Computed values

Mn2LaGe2 (space group I4/mmm) | PBE | net spin moment: 0.00 μB per atom; vs experiment: saturation moment per atom = 0.62 μB (single crystal, 0 K, magnetization)
Co2AsO4F (space group I41/amd) | r2SCAN+U | net spin moment: 0.00 μB per atom
ThCr2Si2-type Pd2BaAs2 | r2SCAN+rVV10 | net spin moment: 0.00 μB per atom
Al2EuTe4 (space group I422) | r2SCAN | net spin moment: 0.00 μB per atom